DFT results

HSE06 at r2SCAN's lattice gives the Fe_Ga–Mg_Ga center in GaN (charge -1, Cs symmetry) a ⟨d(Mg–N)⟩ over 4 N neighbors of the defect Mg of 2.040 angstrom.